Dy2O2S (P-3m1): theory against experiment

Lattice constant a. Calculations give 3.755 Å with DFT-PBEsol. Experiment gives 3.803 Å (La2O3 type).